Calculated properties

Calculations on (10$\bar{1}$0) cleavage of hexagonal silicon carbide (SiC) [P6$_3$mc] (4H, initial layer spacing at the cut 0.89 Å, two (Si+C)-terminated surfaces) with HSE06 on r²SCAN geometries (remark: not checked against measurements) yield a relaxed work of separation W$_{sep}$ in the 1×1 surface cell (both surfaces combined) of 6.58 J/m2.